Computed values

## RbHoO2 in R-3m, at 300 K
r2SCAN results
median MFP of heat-carrying phonons: 20 nm
median group velocity of heat-carrying phonons: 2.4 km/s
median τ of heat-carrying phonons: 9.0 ps

## PbNiF6 in R-3
r2SCAN+U results
ΔE$_{f}$: -2.19 eV/atom

## Ni$_{4}$GeSi$_{3}$ in P2$_{1}$/m, T/K = 600
r2SCAN results
remark: metallic, and in good metals electrons carry most of the heat; by PBEsol, their part is 74 W/(m K) at 300 K; the lattice part leaves out scattering by electrons, so may be too high
lattice thermal conductivity (κ$_{l}$) along [100]: 4.2 W/(m·K)
κ$_{L}$,b: 3.7 W/(m·K)
c-axis phonon thermal conductivity k$_{ph}$: 3.9 W/(m·K)

## hexagonal perovskite RbMgH$_{3}$ in P6$_{3}$/mmc, holes
HSE06 with spin–orbit coupling results
Seebeck coefficient S at T = 600 K and doping concentration 1e+18 cm⁻³: 667 μV/K
Seebeck coefficient S at T = 600 K and doping concentration 1e+19 cm⁻³: 469 μV/K
Seebeck coefficient S at T = 600 K and doping concentration 1e+20 cm⁻³: 274 μV/K
Seebeck coefficient S at T = 600 K and doping concentration 1e+21 cm⁻³: 103 μV/K

## MgSn(PO$_{4}$)$_{2}$ in C2/m, electrons as charge carriers
r2SCAN with spin–orbit coupling results
peak relaxation-time-normalized power factor at 300 K: 3.1 ×10¹⁰ W/(m K² s)
peak relaxation-time-normalized power factor at 600 K: 8.4 ×10¹⁰ W/(m K² s)
peak relaxation-time-normalized power factor at 900 K: 15 ×10¹⁰ W/(m K² s)

## barium iridium oxide (Ba$_{2}$IrO$_{3}$) in Immm
PBEsol with spin–orbit coupling results
unscreened plasma frequency: 2.9 eV
root mean square electron velocity on the Fermi surface: 0.42 ×10⁶ m/s
electronic density of states N(E$_{F}$) for both spin directions: 0.31 per eV per atom
Eliashberg coupling constant λ: 0.10
electron-phonon coupling parameter for transport: 0.13
phonon energy at which the cumulative transport electron-phonon coupling reaches half its total: 21 meV

## CuRu3O12 in R3c
r2SCAN results
magnetization M: 0.06 Bohr magnetons per atom

## rhombohedral EuOF, T/K = 300
r2SCAN results
median MFP of heat-carrying phonons: 31 nm
median group velocity of heat-carrying phonons: 2.7 km/s
median τ of heat-carrying phonons: 9.8 ps

## zirconium aluminum carbide (Zr$_{3}$Al$_{4}$C$_{6}$) in R$\bar{3}$m, holes
r2SCAN with spin–orbit coupling results
remark: The undoped crystal's own electrons and holes change the coefficient by 10 μV/K or more up to 10²¹ per cm³ at 300 K, up to 10²¹ at 600 K and up to 10²¹ at 900 K, and the second set's often at heavier doping and lower temperature too. Those values hang on the overlap, and on giving electrons and holes the same relaxation time. r2SCAN can close a real gap. HSE06 gives these bands no gap
Seebeck coefficient S at T = 900 K and doping concentration 1e+18 cm⁻³: 4 μV/K
Seebeck coefficient S at T = 900 K and doping concentration 1e+19 cm⁻³: 4 μV/K
Seebeck coefficient S at T = 900 K and doping concentration 1e+20 cm⁻³: 4 μV/K
Seebeck coefficient S at T = 900 K and doping concentration 1e+21 cm⁻³: 7 μV/K

## BaYCuTe3 in Cmcm, at 300 K
r2SCAN+rVV10 results
lattice thermal conductivity (κ$_{l}$) along [100]: 2.5 W/(m·K)
κ$_{L}$,b: 1.1 W/(m·K)
c-axis phonon thermal conductivity k$_{ph}$: 1.3 W/(m·K)

## copper zinc nickel fluoride (CuZnNiF$_{6}$) in P4$_{2}$nm
r2SCAN+U results
remark: has imaginary modes
frequency of the most unstable phonon mode: -25 cm^-1
highest phonon frequency ω$_{max}$: 550 cm^-1
zone-center wavenumber ν$_{LO}$ of the highest longitudinal mode: 541 cm^-1

## Li$_{2}$B$_{6}$O$_{9}$F$_{2}$ in Cc, holes
HSE06 with spin–orbit coupling results
remark: The holes are so heavy that they may hop rather than move in bands, which the calculation assumes
Seebeck coefficient S at T = 300 K and doping concentration 1e+18 cm⁻³: 729 μV/K
Seebeck coefficient S at T = 300 K and doping concentration 1e+19 cm⁻³: 530 μV/K
Seebeck coefficient S at T = 300 K and doping concentration 1e+20 cm⁻³: 331 μV/K
Seebeck coefficient S at T = 300 K and doping concentration 1e+21 cm⁻³: 130 μV/K

## potassium lutetium sulfide (KLuS$_{2}$) in R$\bar{3}$m, electrons as charge carriers
HSE06 with spin–orbit coupling results
Seebeck coefficient S at T = 600 K and doping concentration 1e+18 cm⁻³: -621 μV/K
Seebeck coefficient S at T = 600 K and doping concentration 1e+19 cm⁻³: -423 μV/K
Seebeck coefficient S at T = 600 K and doping concentration 1e+20 cm⁻³: -231 μV/K
Seebeck coefficient S at T = 600 K and doping concentration 1e+21 cm⁻³: -81 μV/K

## majindeite (Mg$_{2}$Mo$_{3}$O$_{8}$)
HSE06 with spin–orbit coupling results
thermopower S (undoped, a direction, 900 K): -270 μV/K
intrinsic c-axis thermopower at 900 K: -153 μV/K

## gallium aluminum selenide (GaAlSe$_{3}$) in Cmc2$_{1}$
r2SCAN+rVV10 and r2SCAN results
longitudinal e$_{max}$: 0.25 C/m2
absolute value of the hydrostatic piezoelectric modulus d$_{h}$: 1.1 pC/N
max. coupling kt²: 0.5 %
maximum thickness-shear electromechanical coupling coefficient k²: 1.3 %
maximum e$_{31}$,f: 0.26 C/m2
highest piezoelectric harvester figure of merit: 0.63 GPa

## CdAl$_{4}$As$_{4}$S in R3m
r2SCAN with spin–orbit coupling results
S$_{undoped}$(900 K) with DOS scattering: -480 μV/K

## Dy2O2S in P-3m1
r2SCAN results
root-mean-square displacement of dysprosium along the c axis at 298 K: 0.063 Å
rms displacement of Dy perpendicular to c at 298 K: 0.062 Å
root-mean-square displacement of oxygen along the c axis at 298 K: 0.071 Å
rms displacement of O perpendicular to c at 298 K: 0.073 Å
root-mean-square displacement of sulfur along the c axis at 298 K: 0.068 Å
rms displacement of S perpendicular to c at 298 K: 0.074 Å

## KCuPO4 in Cmce, at 300 K
r2SCAN results
lattice thermal conductivity (κ$_{l}$) along [100]: 3.5 W/(m·K)
κ$_{L}$,b: 1.9 W/(m·K)
c-axis phonon thermal conductivity k$_{ph}$: 1.3 W/(m·K)

## zinc vanadium oxide (Zn$_{2}$VO$_{4}$) in C2/m
HSE06 results
optical permittivity ε$_{opt}$: 5.05
refractive index (RI): 2.25
optical birefringence: 0.250
electronic zero-frequency reflectivity R(0): 0.148
electronic polarisability: 10.0 Å³ per formula unit

## niobium silicide (Nb$_{5}$Si$_{3}$) in I4/mcm
r2SCAN results
phonon free energy at 50 K: 44 meV/atom
phonon free energy at 100 K: 42 meV/atom
phonon free energy at 200 K: 30 meV/atom
phonon free energy at 298 K: 9 meV/atom
phonon free energy at 600 K: -98 meV/atom
phonon free energy at 1000 K: -299 meV/atom

## Zr$_{2}$O(AsO$_{4}$)$_{2}$ in C2/m, electrons as charge carriers
HSE06 with spin–orbit coupling results
peak relaxation-time-normalized power factor at 300 K: 17 ×10¹⁰ W/(m K² s)
peak relaxation-time-normalized power factor at 600 K: 27 ×10¹⁰ W/(m K² s)
peak relaxation-time-normalized power factor at 900 K: 30 ×10¹⁰ W/(m K² s)

## strontium gallium tin oxide (SrGa$_{2}$SnO$_{6}$) in R$\bar{3}$, T/K = 300
r2SCAN results
median MFP of heat-carrying phonons: 42 nm
median group velocity of heat-carrying phonons: 3.6 km/s
median τ of heat-carrying phonons: 11 ps

## cadmium zinc selenide (CdZn$_{2}$Se$_{3}$) in Cc
r2SCAN+rVV10 results
phonon free energy at 50 K: 26 meV/atom
phonon free energy at 100 K: 20 meV/atom
phonon free energy at 200 K: -3 meV/atom
phonon free energy at 298 K: -38 meV/atom
phonon free energy at 600 K: -187 meV/atom
phonon free energy at 1000 K: -444 meV/atom

## Bi$_{2}$Se$_{2}$S in R3m
r2SCAN+rVV10 results
root-mean-square displacement of bismuth along the c axis at 298 K: 0.136 Å
rms displacement of Bi perpendicular to c at 298 K: 0.101 Å
root-mean-square displacement of selenium along the c axis at 298 K: 0.122 Å
rms displacement of Se perpendicular to c at 298 K: 0.097 Å
root-mean-square displacement of sulfur along the c axis at 298 K: 0.129 Å
rms displacement of S perpendicular to c at 298 K: 0.101 Å